DFT results

When the reaction O-[C2H6ClSi]* + HfCl4 → O-HfCl3* + [C2H6ClSi]Cl at a full inhibitor layer of dichlorodimethylsilane (bound by SiMe2Cl2 + H* → SiC2H6Cl* + HCl; 2.8 per nm²) on amorphous SiO2 with 4.1 OH per nm² (1.45 nm² cell) is calculated with r²SCAN+rVV10 (remark: one patch of a glass that a learned potential made; the slab has a lower form), the reacting Si-Cl distance at the transition state is 2.28 Å, the reacting Hf-O distance at the transition state is 2.11 Å, the reacting Si-O distance at the transition state is 2.29 Å and the reacting Hf-Cl distance at the transition state is 2.60 Å.